DFT results

Compound & System & Functional & Remark & Result \\
\hline
adsorbate-free Mo (110) facet & Cl atom (in Cl3Ta; bonded to Ta, and to Mo of the surface) of reacted TaCl5 (split into Cl3Ta (on Mo) and 2 × Cl (on Mo)), at a coverage of 0.89/nm² & r2SCAN+rVV10 & other products may be lower & d(Cl–Ta) 2.37 angstrom; length of the Cl-Mo bond to the substrate 2.56 angstrom; z − z(top heavy atom of the adsorbate-free surface) 2.7 angstrom \\
InGaZnO4 (amorphous, bare surface) & Cl atom (bonded to Ta, and to Zn of the surface) of intact adsorbed TaCl5, at a coverage of 0.86/nm² & r2SCAN+rVV10 & one small patch, and a learned potential made the glass; partly dissociated, with a bond stretched by over 18%; a bond of the surface opens & d(Cl–Ta) 2.65 angstrom; length of the Cl-Zn bond to the substrate 2.30 angstrom; z − z(top heavy atom of the adsorbate-free surface) 0.4 angstrom \\